* A15 GaMo₃, neutral Mo_{Ga} defect, 32-atom cell: LAK density of states within about 0.4 eV of the Fermi energy 0.494 states/eV per atom